Task: estimate the strained cells' levels (r²SCAN, without spin-orbit coupling) result for RbK2Ag3P2 in R-3m.
Answer: hole deformation potential Ξ$_h$ 1.7 eV

Task: estimate the r2SCAN result for the (110) surface plane of ordered Mg$_{0.25}$Cd$_{0.75}$S in Pmn2$_1$.
Answer: E$_{surf}$ 0.46 J/m2